According to MACE-MPA-0 (machine-learned potential), DyZnTl in P6₃/mmc, #194 has a formation energy of -0.32 eV per atom. According to PBEsol, In3Al4As3Sb4 in R3m (remark: doubtful: it includes the strain energy of another functional's geometry) has a formation energy of -0.15 eV per atom. At the MS2 level, SiO2 in P1 (remark: doubtful: it includes the strain energy of another functional's geometry) shows a formation energy of -2.88 eV per atom. Experiment gives SiO2 (low quartz (α-quartz), P3121) a formation enthalpy of -910.9 kJ/mol (298 K). According to r²SCAN+rVV10, Ta₃SbSe₁₀ in P4mm, #99 (remark: doubtful: it includes the strain energy of another functional's geometry) has a formation energy of -0.10 eV per atom. At the PBE+D3(BJ) level, HfMo₂ReS₈ in P3m1, #156 shows a formation energy of -0.93 eV per atom. According to SevenNet-0 (machine-learned potential), wurtzite LiF in P6₃mc, #186 has a formation energy of -2.91 eV per atom. Experimentally, LiF (NaCl type, Fm-3m) has a formation enthalpy of -147.1 kcal/mol (298 K). According to r2SCAN, In2GaN2As in Imm2 has a formation energy of -0.18 eV per atom. According to PBEsol, YRu2Si2 in I4/mmm has a formation energy of -0.93 eV per atom. According to PET-OMat-S (machine-learned potential), Ti₂Pd₃AlCl₂ in I4̄m2, #119 (remark: doubtful: it includes the strain energy of another functional's geometry) has a formation energy of -0.77 eV per atom. At the revTPSS level, Mg₃Ni₃As₄ in P4̄3m, #215 (remark: doubtful: it includes the strain energy of another functional's geometry) shows a formation energy of -0.25 eV per atom. At the PET-OMat-S (machine-learned potential) level, LiRhAl₂ in Fm3̄m, #225 shows a formation energy of -0.70 eV per atom. According to PBE, CuAlCr2Te6 in R3 (remark: doubtful: it includes the strain energy of another functional's geometry) has a formation energy of -0.16 eV per atom. At the PBE level, Be₂Zn₃S₄Se in R3m, #160 shows a formation energy of -0.81 eV per atom. According to SCAN, Sn₂SbI in P3m1, #156 has a formation energy of -0.11 eV per atom. According to PET-OMat-S (machine-learned potential), InAlN₂ in R3m, #160 has a formation energy of -0.59 eV per atom. According to r²SCAN+rVV10, GeBi₂Se₂Te₂ in R3m, #160 (remark: doubtful: it includes the strain energy of another functional's geometry) has a formation energy of -0.01 eV per atom. According to PBEsol, Zn₂InAl₃O₈ in Cm, #8 (remark: doubtful: it includes the strain energy of another functional's geometry) has a formation energy of -2.29 eV per atom. According to PBE, ScAlO3 in R32 has a formation energy of -3.17 eV per atom. According to optB88-vdW, Ti4Pt3PdSi8 in Pm (remark: doubtful: it includes the strain energy of another functional's geometry) has a formation energy of -0.43 eV per atom. According to MACE-MPA-0 (machine-learned potential), Sc₂YN₃ in Immm, #71 has a formation energy of -1.84 eV per atom. According to r2SCAN, PtPd2NiGe4 in Pm (remark: doubtful: it includes the strain energy of another functional's geometry) has a formation energy of -0.38 eV per atom. At the PBE+U level, Ba3Cr2TeO9 in P63mc shows a formation energy of -2.58 eV per atom. At the PBEsol level, Nb₆InGa in Pm3̄, #200 shows a formation energy of -0.10 eV per atom. According to PBE, Ru4SnSi3 in R3 has a formation energy of -0.39 eV per atom. At the PBEsol level, Ca₂NbSnO₆ in Pmm2, #25 shows a formation energy of -2.52 eV per atom. According to PBEsol, SnSi₃C₂Ge₂ in Amm2, #38 has a formation energy of 0.37 eV per atom. At the PBE level, EuSnNP in P3m1, #156 shows a formation energy of -0.03 eV per atom. At the LDA level, Li₂TaNbO₆ in C2/c, #15 (remark: doubtful: it includes the strain energy of another functional's geometry) shows a formation energy of -2.96 eV per atom. According to r2SCAN, CrTaNbC₃ in Amm2, #38 (spins ferromagnetic) (remark: doubtful: it includes the strain energy of another functional's geometry) has a formation energy of -0.46 eV per atom. According to AM05, Au₂In₂SeS₃ in C2, #5 (remark: doubtful: it includes the strain energy of another functional's geometry) has a formation energy of -0.27 eV per atom. According to WC, SrCaZrTiO₆ in P4/n, #85 (remark: doubtful: it includes the strain energy of another functional's geometry) has a formation energy of -3.43 eV per atom. At the PBEsol level, Sr2ZrRuO6 in I4/m shows a formation energy of -2.66 eV per atom.